Calculated properties

We ran PET-OMat-S (machine-learned potential) on Co6MnPt5 (space group Cmmm, no. 65) and found that its volume is 12.5 Å³/atom.